r²SCAN gives Cu1 K2 P1 (space group Cmcm) a formation energy of -0.44 eV/atom.

r2SCAN+D4 gives Ag1 F10 Li1 Te2 (space group P2/c) a formation energy of -2.25 eV/atom.

rev-vdW-DF2 gives I7 Ta3 (space group Cmce) a formation energy of -0.46 eV/atom.

As measured, BeF2 (Fd-3m) has a formation enthalpy of -242 kcal/mol (β-cristobalite type, 298 K). HSE06 gives ideal beta-cristobalite BeF2 a formation energy of -3.41 eV/atom.

r²SCAN predicts that Bi2 Ni3 Sb1 Y3 (space group P3m1) has a formation energy of -0.83 eV/atom.

GGA-PBE predicts that Hg1 S4 Si1 Sr1 (space group Ama2) has a formation energy of -0.99 eV/atom.

LDA predicts that KYbO2 (space group P63/mmc) has a formation energy of -2.74 eV/atom.

r²SCAN predicts that Ba1 Te2 (space group I4/mcm) has a formation energy of -1.43 eV/atom.

GGA-PBE predicts that Y3Si5 (space group P-62m) has a formation energy of -0.69 eV/atom.

r²SCAN gives Ca1 Ir1 Zn4 (space group Cmcm) (treated as non-magnetic) a formation energy of -0.27 eV/atom.

GGA-PBE gives Ag1 F6 K1 Ni2 (space group Fm-3m) a formation energy of -1.79 eV/atom.

HSE06 predicts that Be3H4Cl2 (space group P1) has a formation energy of -0.55 eV/atom.

GGA-PBE predicts that ordered Na0.5Li0.5BeF3 (space group C2/c) has a formation energy of -3.12 eV/atom.

GGA-PBE gives Li1 Rh1 (space group P-6m2) a formation energy of -0.18 eV/atom.

r2SCAN+U gives Co3(PO4)2(OH)2 (space group P-1) a formation energy of -1.75 eV/atom.

r²SCAN predicts that Sr2Si5 (space group Amm2) has a formation energy of -0.19 eV/atom.